## gamma′-Co3Ti
DFT-PBEsol results
bulk modulus: 236 GPa

## VPbO4 (space group #15)
r2SCAN+U results
energy of formation: -1.90 eV/atom

## IrZnSr2O6 (space group #87)
r2SCAN+rVV10 results
bulk modulus: 155 GPa

## Al5Cu2Mn9 (space group #99)
DFT-r2SCAN results
volume: 13.4 Å³/atom

## Ta14HfUAg16O48 (space group #146)
r2SCANh results
calculated band gap: 2.62 eV

## (001) Be5Cu15Mg13 surface (space group #8)
DFT-r2SCAN results
surface energy: 0.99 J/m2

## wurtzite MnO (space group P63mc), (21-30) surface
r2SCAN+U results
surface energy: 1.12 J/m2

## (013) Sc3KO5 surface (space group #62)
DFT-r2SCAN results
adsorption energy of H2O by r2SCAN: -0.89 eV

## AlNbCl8 (space group C2/m)
r2SCAN+rVV10 results
density: 2.53 g/cm³
energy above competing phases: 19 meV/atom
cohesive energy: 3.77 eV/atom

## Ga2S3 (space group #44)
DFT-r2SCAN results
density: 3.57 g/cm³
cohesive energy: 3.70 eV/atom
observed: Ga2S3 (Cc): cohesive energy 3.92 eV per atom (heats of formation); Ga2S3 (α, monoclinic, Cc): density 3.74 g/cm³

## WZr11C12 (space group #12)
DFT-r2SCAN results
shear modulus: 183 GPa
Young's modulus: 439 GPa

## (331) RhRuFeGe surface (space group #216)
DFT-r2SCAN results
surface energy: 2.00 J/m2